Simulation summary

CuAu-ordered Ga0.5Al0.5N, +3% biaxial strain parallel to (110) by GW (G₀W₀@PBE) → calculated band gap Eg 3.64 eV